Computed values

| Crystal | Space group | System | Theory | Result | lab value |
|---|---|---|---|---|---|
| NbO2 | I41/amd | - | GGA-PBE | lattice constant a 4.037 Å; lattice constant c 8.863 Å; density 5.744 g/cm³; mean distance to the nearest neighbour 2.019 Å; shortest distance from Nb to its first shell of neighbours 2.019 Å; longest distance from Nb to its first shell of neighbours 2.161 Å | NbO2 (tetragonal, I41/a): density 5.9 g/cm³ (theoretical density) |
| GaAl3O6 | Cm | +2% uniaxial strain along [100] | GGA-PBE | lattice constant a 12.34 Å; lattice constant b 2.968 Å; lattice constant c 5.690 Å; density 4.047 g/cm³; mean distance to the nearest neighbour 1.812 Å; shortest distance from O to its first shell of neighbours 1.774 Å | - |
| Ag2Mn3NiO8 | P63mc | - | PBE+U | lattice constant a 5.944 Å; lattice constant c 10.60 Å | - |
| CuHfN2 | P3m1 | ε_[0001] = -1.5%, uniaxial | GGA-PBE | lattice constant a 3.264 Å; lattice constant c 5.123 Å; density 9.490 g/cm³; mean distance to the nearest neighbour 2.014 Å; shortest distance from Cu to its first shell of neighbours 1.921 Å; longest distance from Cu to its first shell of neighbours 2.097 Å | - |